{"formula": "polar o-phase (Pca21) HfO2 (011) film with 12 layers of metal ions and vacuum on both sides", "case": "polar axis along c, 1×2 supercell, 1 O²⁻ transferred from the negative to the positive surface per 74 Å²", "xc": "r2SCAN+rVV10", "remark": "not checked against measurements", "average nearest-neighbour bond length in cation plane 7 starting from the polarisation's positive face [Å]": 2.132, "average nearest-neighbour bond length in cation plane 8 starting from the polarisation's positive face [Å]": 2.131, "average nearest-neighbour bond length in cation plane 9 starting from the polarisation's positive face [Å]": 2.130, "average nearest-neighbour bond length in cation plane 10 starting from the polarisation's positive face [Å]": 2.127, "average nearest-neighbour bond length in cation plane 11 starting from the polarisation's positive face [Å]": 2.125, "average nearest-neighbour bond length in cation plane 12 starting from the polarisation's positive face [Å]": 2.058}
{"formula": "a free-standing (101) film of 8 cation layers cut from polar orthorhombic (Pca21) ZrO2", "case": "polar axis c, with 4 H2O taken up on each face and 1 × (H⁺ taken off on the positive face and H⁺ added on the negative face) per 37 Å² cell", "xc": "r2SCAN+rVV10", "remark": "not checked against measurements", "average nearest-neighbour bond length in cation plane 7 starting from the polarisation's positive face [Å]": 2.147, "average nearest-neighbour bond length in cation plane 8 starting from the polarisation's positive face [Å]": 2.143}
{"formula": "a free-standing (101) film of 8 cation layers cut from non-polar orthorhombic (Pbcn) Hf0.5Zr0.5O2", "case": "indexed on a 4.9 × 5.7 × 5.2 Å cell, Hf and Zr in alternate planes, bare", "xc": "r2SCAN+rVV10", "remark": "not checked against measurements; it may have no barrier to the lower form; only metastable", "mean bond length in cation plane 7 from the higher-E_vac surface [Å]": 2.133, "mean bond length in cation plane 8 from the higher-E_vac surface [Å]": 2.082}